DFT results

At the r2SCAN+rVV10 level, a surface O atom (bonded to Si, and to Ta of the adsorbate; 0.3 Å below the adsorbate-free surface's top heavy atom) beside the adsorbed product of the step O-TaCl4* + SiH4 → O-TaHCl3* + SiH3Cl (earlier: TaCl5 binds at O-H and loses Cl as HCl) on α-cristobalite SiO₂(101) surface with 4.9 single silanol groups per nm² (0.61 nm⁻² coverage) (remark: the product may have lower forms) shows a bond distance R(O–Si) of 1.64 Å and an O(surface)-Ta(adsorbate) bond distance of 1.89 Å.
At the r2SCAN+rVV10 level, a surface O atom (bonded to Si, and to Hf of the adsorbate; accepting an H bond from N; level with the adsorbate-free surface's top heavy atom) beside the adsorbed product of the step O-H* + Hf(NMe2)4 → O-Hf(NMe2)3* + HNMe2 on (0001)-oriented β-Si₃N₄ with surface concentrations of 6.0 × 10¹⁴ OH/cm² and 6.0 × 10¹⁴ NH/cm² (0.67 nm⁻² coverage) (remark: the surface is metastable, as it has a lower form; the product may have lower forms) shows a bond distance R(O–Si) of 1.61 Å, an O(surface)-Hf(adsorbate) bond distance of 2.03 Å and a H···A contact length of the accepted hydrogen bond (D = N) of 2.18 Å.